orthorhombic CaZn$_{10}$In (No. 47) | r²SCAN | ratio of absorption cross-section to particle volume for a small sphere suspended in water at wavelengths of 400 to 700 nm 8.8 μm²/μm³ | ratio of absorption cross-section to particle volume for a small sphere suspended in water at wavelengths of 700 to 1350 nm 2.4 μm²/μm³